{"compound": "rhombohedral manganese sulfite", "space_group": "R-3, no. 148", "method": "r2SCAN+U", "magnetization M [Bohr magnetons per atom]": 0.00}
{"compound": "cubic Li4MnH6", "space_group": "Im-3m, no. 229", "method": "DFT-r2SCAN", "magnetization M [Bohr magnetons per atom]": 0.00}